Simulation summary

We ran isotropic Eliashberg theory in PBEsol, with spin-orbit coupling on Pb2La4Cl3 (P-3m1, #164) and found that its superconducting transition temperature from isotropic Eliashberg theory including spin-orbit coupling is 0.3 K.